{"compound": "Sn3SbTe2", "space_group": "I4mm", "method": "r2SCAN+rVV10", "width of hyperbolic range [eV]": 0.00, "mean interband ε2 from 800 to 2500 nm": 54}
{"compound": "BiSn5Te4", "space_group": "I4/mmm", "method": "r2SCAN+rVV10", "width of hyperbolic range [eV]": 0.00, "mean interband ε2 from 800 to 2500 nm": 60}
{"compound": "Sr2Pt3AgBi4", "space_group": "P-4m2", "method": "r2SCAN+rVV10", "width of hyperbolic range [eV]": 0.00, "mean interband ε2 from 800 to 2500 nm": 33}
{"compound": "Nb2Rh3Zn", "space_group": "P4/mmm", "method": "r2SCAN", "width of hyperbolic range [eV]": 0.00, "mean interband ε2 from 800 to 2500 nm": 31}
{"compound": "Y6IrS5", "space_group": "C2/m", "method": "r2SCAN", "width of hyperbolic range [eV]": 0.00, "mean interband ε2 from 800 to 2500 nm": 22}
{"compound": "TaMoSe2S2", "space_group": "P-6m2", "method": "r2SCAN+rVV10", "width of hyperbolic range [eV]": 0.16, "mean interband ε2 from 800 to 2500 nm": 1.6}
{"compound": "CrPt6Sn", "space_group": "P4/mmm", "method": "r2SCAN", "width of hyperbolic range [eV]": 0.00, "mean interband ε2 from 800 to 2500 nm": 36}
{"compound": "BaMg2In3", "space_group": "P63/mmc", "method": "r2SCAN", "width of hyperbolic range [eV]": 0.00, "mean interband ε2 from 800 to 2500 nm": 46}